We ran HSE06 on r2SCAN geometries on a Zn atom (bonded to 4 O; 3.94 Å from the defect) at an O vacancy holding one H (charge -1; as H on metal; the missing O was bonded to 1 Ga and 3 Zn; nearest metals Zn at 2.0 Å, Ga at 2.0 Å, In at 2.1 Å, Zn at 2.8 Å and Ga at 2.9 Å) in amorphous InGaZnO4 (cooled at 3 K/ps) (remark: such values missed their lab check; a learned potential made the glass; metals trap two of the electrons, and in HSE06 such forms are almost never as stable as charge +1) and found that its C_Q (e²qQ/h) of ⁶⁷Zn is 19.7 MHz. We ran r²SCAN on Si (#227) (under [211] uniaxial tensile stress) (remark: not checked against measurements) and found that its engineering strain at the peak of the tensile stress–strain curve is 20 %.